Formula  Space group  Case  Functional  Remark  Result
ScHfTi2N4  P2/m  -  WC  -  N(E) within ~0.2 eV of EF 0.372 states/eV per atom
Co2NiGa  P4/mmm  -  DFT-LDA  -  N(E) within ~0.2 eV of EF 1.400 states/eV per atom; average Fermi velocity 1.736 10⁵ m/s; electron spin polarization in an energy window around EF -60.92 %; largest on-site spin moment 1.182 μB
hexagonal CaAuSb  P6₃mc  +0.8% equibiaxial strain in (101̄0)  HSE06 hybrid DFT  -  N(E) within ~0.2 eV of EF 0.021 states/eV per atom
trigonal Cr₂PdTe₆  P3̄1m  at 2 GPa  DFT-LDA  -  N(E) within ~0.2 eV of EF 0.455 states/eV per atom; electron spin polarization in an energy window around EF 37.17 %; largest on-site spin moment 2.465 μB
Co5Cu3  R-3m  -  r2SCAN meta-GGA  -  N(E) within ~0.2 eV of EF 0.701 states/eV per atom; electron spin polarization in an energy window around EF -58.92 %; largest on-site spin moment 1.905 μB
orthorhombic Nb₆Pd₃Au  Amm2  -  HSE06 hybrid DFT  doubtful  N(E) within ~0.2 eV of EF 0.579 states/eV per atom
monoclinic SnMoS₂Se₂  Pm  -  BEEF-vdW  -  N(E) within ~0.2 eV of EF 0.344 states/eV per atom
rhombohedral Cu₂NiSn  R3m  at 10 GPa  r2SCAN meta-GGA  -  N(E) within ~0.2 eV of EF 0.376 states/eV per atom
CdGa3  Cmmm  -  r2SCAN meta-GGA  -  N(E) within ~0.2 eV of EF 0.342 states/eV per atom
hexagonal PdPtFe₆  P6̄m2  -  HSE06 hybrid DFT  -  N(E) within ~0.2 eV of EF 0.418 states/eV per atom; electron spin polarization in an energy window around EF -58.88 %; largest on-site spin moment 3.297 μB
tetragonal DyMnSb₂  P4/nmm  -  HSE06 hybrid DFT  -  N(E) within ~0.2 eV of EF 0.344 states/eV per atom; electron spin polarization in an energy window around EF 11.51 %; largest on-site spin moment 5.135 μB
rhombohedral KTcCl₆  R3̄m  +2.25% [11̄00]/[112̄0] shear strain  r2SCAN meta-GGA  -  N(E) within ~0.2 eV of EF 1.372 states/eV per atom; energy difference ΔE with respect to the unstrained lattice 0.082 meV atom⁻¹; τ_shear 0.053 GPa
D019 MoIr₃  -  +3% [11̄00] uniaxial strain  revTPSS  -  N(E) within ~0.2 eV of EF 0.615 states/eV per atom; energy difference ΔE with respect to the unstrained lattice 20.80 meV atom⁻¹; σ (uniaxial, tension positive) 15.38 GPa
orthorhombic ReFe₂Si₃  Cmmm  -  r2SCAN meta-GGA  -  N(E) within ~0.2 eV of EF 0.449 states/eV per atom; electron spin polarization in an energy window around EF -29.22 %; largest on-site spin moment 2.152 μB
cubic TaCuAgAl  F4̄3m  -  SCAN  doubtful  N(E) within ~0.2 eV of EF 0.568 states/eV per atom; average Fermi velocity 3.808 10⁵ m/s
trigonal Hg₂Al₃  P3̄m1  -  r2SCAN meta-GGA  -  N(E) within ~0.2 eV of EF 0.344 states/eV per atom